First-principles data

## La2PtRhP2 (space group P-6m2)
HSE06 results
remark: doubtful: it includes the strain energy of another functional's geometry
formation energy from the elements: -1.54 eV/atom

## CaZnRuSi2 (space group I-4m2)
rSCAN results
remark: doubtful: it includes the strain energy of another functional's geometry
formation energy from the elements: -0.48 eV/atom

## Pd2CuZn6 (space group P-62m)
PBEsol results
formation energy from the elements: -0.26 eV/atom

## GaAl3PAs3 (space group Pm)
LDA results
formation energy from the elements: -0.46 eV/atom

## Li2TlAsBr6 (space group R-3)
PET-OMat-S (machine-learned potential) results
formation energy from the elements: -1.11 eV/atom

## LiRuAs (space group P-62m)
HSE06 results
remark: doubtful: it includes the strain energy of another functional's geometry
formation energy from the elements: -0.52 eV/atom

## SnGe2Si5 (space group I-42m)
AM05 results
formation energy from the elements: 0.07 eV/atom

## CaSr3S4 (space group P4/mmm)
PBEsol results
formation energy from the elements: -2.18 eV/atom

## AuZn (space group Pmma)
HSE06 results
remark: doubtful
formation energy from the elements: -0.25 eV/atom
measured: AuZn (Pm-3m): formation enthalpy -46.1 kJ/mol (298 K)

## TaV3CN (space group Cm)
OFR2 results
remark: doubtful: it includes the strain energy of another functional's geometry
formation energy from the elements: -0.80 eV/atom

## CaMgBiCl (space group R-3m)
PET-OMAD-S+D3(BJ) (machine-learned potential) results
formation energy from the elements: -1.30 eV/atom

## HfWTi2C4 (space group R3m)
r²SCAN results
formation energy from the elements: -0.80 eV/atom

## Zr2SnC MAX phase
HSE06 results
remark: doubtful: it includes the strain energy of another functional's geometry
formation energy from the elements: -0.93 eV/atom

## BaSrHf3O8 (space group Cm)
r2SCAN+D3(BJ) results
formation energy from the elements: -3.63 eV/atom

## MgAuPdZn (space group F-43m)
rSCAN results
formation energy from the elements: -0.54 eV/atom

## SrPb3O4 (space group Pm)
rVV10 results
formation energy from the elements: -1.66 eV/atom